SiO2/4H-SiC structure with polar interfaces, Si atom (bonded to 4 O at 1.56 to 1.81 Å; 3.0 Å from the defect's centre; 4.8 Å into the amorphous SiO2 from the interface at the C face (000-1) of 4H-SiC) at an O vacancy (charge +2; 2.5 Å into the amorphous SiO2 from the interface at the C face (000-1) of 4H-SiC) in a stack by PBEsol ΔSCF on HSE06 geometries (remark: atoms' shifts narrowly missed their lab check; one small model of the interface; atoms move off their sites; a final state kept from drawing electrons into an empty level; the frozen core made Si's shifts 12% too large in test molecules; not converged with the cell's size) -> Si 2p binding energy shift with respect to the same atom without the defect 1.97 eV, initial-state contribution to the Si 2p core-level shift relative to the same atom without the defect 1.93 eV